Simulation summary

formula  symmetry  case  theory  remark  result
reaction Ni(iPr-amd)2* → Ni(iPr-amd)* + iPr-amd* on Ni/Si-terminated NiSi(111) precovered with 3.9 CH3 per nm²  -  1.54 nm² cell, iPr-amd: N,N'-diisopropylacetamidinate  rev-vdW-DF2  the surface itself rearranges; the layer rearranges into a higher form than its reference, and a lower one may exist; a lower path may have been missed  Ni-N distance in the transition state (breaking bond) 2.58 Å; magnitude of the transition state's imaginary frequency (rigid slab) 57 cm-1; net Bader charge on the adsorbate in the transition state -1.43 e; zero-point correction to the forward barrier 0.09 eV
CH3NH(ads) → CH3N(ads) + H(ads) on Al-terminated NiAl(100)  -  -  r2SCAN+rVV10//rev-vdW-DF2  the same calculation in rev-vdW-DF2 missed its lab check  activation barrier from the adsorbed reactant 1.30 eV
Rh  Fm-3m  randomly distributed Ag_Rh substitutional defects, 5.8 for every 100 atomic sites of the perfect crystal  LDA on PBEsol geometries  -  density of states at the Fermi level 1.3 states/(eV atom)
rutile SnO2  P42/mnm  N on O's site next to N on O's site, charge +1, spin 1/2, about C1 symmetry, nucleus: Sn with 5 O at 2.05 to 2.10 Å and 1 N at 2.17 Å, 2.95 Å from the atom with the most spin  DD-PBE0 on HSE06 geometries  this charge is never the stable one; the isotropic part lacks core polarization  isotropic ¹¹⁹Sn hyperfine coupling a -448 MHz; axial ¹¹⁹Sn hyperfine coupling b (A∥ = a + 2b) -25.3 MHz
amorphous multicomponent oxide with In, Ga and Zn cations in a mole ratio of 2:1:3  -  Ga atom (neighbours O at 1.82, 1.83, 1.87 and 1.88 Å; nearest metal Zn at 3.15 Å), defect-free quenched configuration #7  DFT (r2SCAN)  not checked against measurements; a learned potential made the glass  initial-state Ga 1s binding-energy shift (relative to its element's mean in the defect-free film) -0.10 eV
CoCp2 adsorbed on chlorinated rutile TiO2(110), with 2.6 terminal Cl and 2.6 bridging Cl per nm²  -  intact molecule, surface coverage 0.87 nm^-2  r2SCAN+rVV10  a self-trapped state could be lower; the gap nearly closes, so it's sensitive to the cell and method  deformation energy of the surface 0.68 eV; deformation energy of the adsorbate 0.29 eV; interaction energy of the deformed adsorbate and surface -3.15 eV; nonlocal dispersion term of the adsorption energy -0.60 eV
reactant complex of the gas-phase abstraction Sb(N(CH3)2)3 + NH2 → Sb(CH3NCH2)(N(CH3)2)2 + NH3  -  doublet state  ωB97X-D3(BJ)  -  C-H distance (bond that the reaction breaks) 1.10 Å; C-H Mayer bond order (bond that the reaction breaks) 0.96; N-H distance (bond that the reaction forms) 2.69 Å; N-H Mayer bond order (bond that the reaction forms) 0.00
uncovered (110) surface of GeO2 with the rutile structure  -  ordered monolayer of the carboxylic acid C9H18O2 (R-COOH → RCOO* + H*, R = octyl, H* on a surface anion), Γ = 2.8 molecules nm⁻², 1/cell  BEEF-vdW on rev-vdW-DF2 geometries  this kind of calculation missed its lab check; sensitive to the slab's thickness; such changes were mostly too negative  change in work function on coating (the step in the vacuum level, with no band bending) -2.54 eV
MoS2 monolayer with an H adatom density of 2.9 nm⁻²  -  A = 1.40 nm² per surface cell  r2SCAN+rVV10  a rebuilt layer, which a real surface needn't reach  shift of the vacuum level from the unmodified surface (against the potential deep in the slab) -0.43 eV
O vacancy adjacent to the Si(001)/SiO2 interface in model 3  -  0.9 Å into the Si from interface 1, total charge 0, reaction: Si-Si + H2 → Si-H + H-Si  r2SCAN+rVV10  one path at one site in one model; not checked against measurements  energy of the initial state relative to the neutral site alone and H2 in the gas 0.03 eV; energy of the transition state relative to the neutral site alone and H2 in the gas 1.50 eV; energy of the final state relative to the neutral site alone and H2 in the gas -0.51 eV
amorphous multicomponent oxide with In, Ga and Zn cations in a mole ratio of 2:3:1  -  O atom (bonded to 1 Ga and 2 Zn; 2.96 Å from the defect) at an O vacancy (charge 0; the missing O was bonded to 2 In and 1 Ga; nearest metals Ga at 1.5 Å, In at 1.7 Å, In at 2.5 Å, Ga at 2.8 Å and Zn at 3.1 Å)  HSE06 on r2SCAN geometries  such values missed their lab check; a learned potential made the glass  quadrupole coupling C_Q of ¹⁷O 5.88 MHz
(Be, Ti)-codoped w-AlN with Be on 25% and Ti on 25% of cation sites  -  zero stress, single Al24Be12Ti12N48 SQS, lowest-energy unconstrained switching path found, 48 f.u. reversed  DFT (LDA)  not checked against measurements  switching barrier 55.3 meV per formula unit
O* on Mo(321) with 13.2 pre-adsorbed O* per nm²  -  lateral cell area: 1.67 nm²  optB88-vdW//rev-vdW-DF2  the same calculation in rev-vdW-DF2 missed its lab check on clean surfaces; the layer rearranges into a lower form than its reference  formation energy (against H2O(g) and H2(g)) -1.94 eV
bare Al(111)  -  surface Al atom (bonded to 6 Al, and to N of the adsorbate; 0.7 Å above the adsorbate-free surface's top heavy atom) beside intact adsorbed SiMe2(NMe2)2, coverage 0.91 per nm²  RPBE ΔSCF on r2SCAN+rVV10 geometries  its lab check passed, but had no case like this  core-level Al 2p3/2 binding energy (from the Fermi level, calibrated to one measured line) 73.15 eV; core-level Al 2p3/2 binding-energy shift (relative to the substrate's own line) 0.51 eV
monoclinic HfO2  P21/c  S on O's site next to a vacancy of O, charge +1, spin 1/2, on the O site with 3 Hf at a mean 2.08 Å and the O site with 3 Hf at a mean 2.08 Å, about C1 symmetry, nucleus: Hf with 6 O at 2.04 to 2.22 Å, with the most spin  hybrid DFT (HSE06)  -  net spin on the atom (in its Voronoi cell) 0.229 electrons; net s spin on the atom (in its PAW sphere) 0.003 electrons; net p spin on the atom (in its PAW sphere) 0.007 electrons; net d spin on the atom (in its PAW sphere) 0.111 electrons
MoN  Pnma  oxygen interstitial defect, lowest-energy site, O kicks out N and occupies its site, O coordinated by 6 Mo and 4 N, host N displaced off-lattice, O referenced to gas-phase O2  PBEsol on rescaled r2SCAN geometries  not checked against measurements; the defect's cell may have distorted, which slightly raises its energy; the lowest interstitial has a host atom off its site, which may take a high barrier to reach; in the undisturbed crystal it would dissolve less, bind to vacancies much more strongly and perhaps move faster  solution energy (without zero-point energy) 1.25 eV; solution energy (with zero-point energy from r2SCAN) 1.27 eV
TaN  P-6m2  K migration by the vacancy mechanism, on Ta's site, paired with a vacancy of Ta  DFT (r2SCAN)  not checked against measurements; a structure wasn't relaxed in its final electronic state  solute-vacancy binding energy (positive if they attract) 1.05 eV
MoC  P-6m2  Ge impurity, chemical-potential range limited by precipitation of the pure elements or by vacancies forming spontaneously, without other compounds as competing phases  PBEsol on r2SCAN geometries  not checked against measurements  equilibrium activation energy of diffusion as an interstitial, from its most stable site (Mo-rich) 5.14 eV; equilibrium activation energy of diffusion as an interstitial, from its most stable site (C-rich) 4.69 eV
(-111) surface of monoclinic ZrO2, hydroxylated with 4.5 bridging OH per nm²  -  reaction O-Zr(NMe2)3* → O-ZrH(NMe2)2* + MeN=CH2 (β-hydride elimination; following O-H* + Zr(NMe2)4 → O-Zr(NMe2)3* + HNMe2; the grafted Zr is bonded to two O of the surface), lateral cell size 1.33 nm²  r2SCAN+rVV10  not checked against measurements  reaction energy (to the separated products) 2.54 eV; reaction energy (to the separated products, at the best site found) 2.29 eV; reaction energy (to the adsorbed products, before desorption) 1.70 eV; desorption energy of the gaseous product 0.84 eV
a 3-atom Mg cluster on bare GaN(10-10)  -  lowest form found, unreacted with the surface  r2SCAN+rVV10  this method missed its lab check; the intact adatom is only metastable  binding energy per atom against isolated adatoms (positive if bound) 0.07 eV; energy to detach one atom as an isolated adatom 0.19 eV
amorphous multicomponent oxide with In, Ga and Zn cations in a mole ratio of 3:2:1  -  O atom (bonded to 2 In, 1 Ga and 1 Zn at 1.89 to 2.19 Å), defect-free quenched configuration #3  r2SCAN with semicore states  such values missed their lab check; a learned potential made the glass  quadrupole coupling C_Q of ¹⁷O 1.68 MHz
4H-SiC  P63mc  carbon-site sulfur paired with silicon-site gallium, 4H polytype, charge 0, spin 1/2, on the hexagonal site of C and the hexagonal site of Si, about C1 symmetry, nucleus: Si with 4 C at 1.87 to 1.89 Å, 3.1 Å from the atom with the most spin  DD-PBE0 on HSE06 geometries  may not be the lowest state of this charge; the cell is far too small for this state; sensitive to the k-mesh; rough, as it's sensitive to the k-mesh; the isotropic part lacks core polarization  isotropic ²⁹Si hyperfine coupling a -34.4 MHz; axial ²⁹Si hyperfine coupling b (A∥ = a + 2b) -1.18 MHz
amorphous multicomponent oxide with In, Ga and Zn cations in a mole ratio of 1:1:2  -  O atom (bonded to 2 In and 1 Ga; to 2 In, 1 Ga and 1 Zn without the defect; 3.36 Å from the defect) at an O vacancy with one H 4.8 Å away (charge -1; as H on metal; the missing O was bonded to 1 In and 2 Zn; the metals nearest to the vacant site are In at 1.4 Å, Zn at 2.0 Å, Zn at 2.5 Å, Zn at 3.1 Å and Zn at 3.3 Å)  DFT (r2SCAN)  such values missed their lab check; a learned potential made the glass; metals trap two of the electrons, and in HSE06 such forms are almost never as stable as charge +1  quadrupole coupling C_Q of ¹⁷O 4.21 MHz; field-gradient asymmetry η 0.68
second intermediate in the aqueous cleavage of the Si-O bond of Si(OH)3-OB(OH)3⁻ (a cluster model of borosilicate glass) by water (helped by NH3)  -  3 further explicit waters, etchant at 1 mol/L, associative path; at this point: adduct  B3LYP-D4/C-PCM  -  Si-O distance (bond to the leaving group) 1.943 Å